Calculated properties

AgAlSn2S4 (P21/c, no. 14) | hybrid DFT (HSE06) | calculated VBM–CBM gap: 2.44 eV
W3IrC2 (P-6m2, no. 187) | DFT (r2SCAN) | bulk modulus B_0: 374 GPa
CaZrBi2 (P-3m1, no. 164) | r²SCAN+rVV10 | rigidity modulus: 30 GPa | modulus of elasticity in tension: 77 GPa
Ca3Sc2Si3O12 garnet | hybrid DFT (HSE06) | magnetic moment: 0.00 μB/atom
Co2Ga4O9 (C2/m, no. 12) | r²SCAN+U | rigidity modulus: 89 GPa
In3AlO6 (Pna21, no. 33) | DFT (r2SCAN) | theoretical density: 6.23 g/cc | E_hull (compound itself excluded from the hull): 67 meV/atom | cohesive energy per atom: 4.93 eV atom⁻¹
LiB5C27N4 (Pmm2, no. 25) | DFT (r2SCAN) | theoretical density: 2.08 g/cc | E_hull (compound itself excluded from the hull): 39 meV/atom | cohesive energy per atom: 7.24 eV atom⁻¹ | density of states at the Fermi energy: 0.03 per eV per atom
Nd8O9Se3 (C2/m, no. 12) | DFT (r2SCAN) | rigidity modulus: 51 GPa | modulus of elasticity in tension: 130 GPa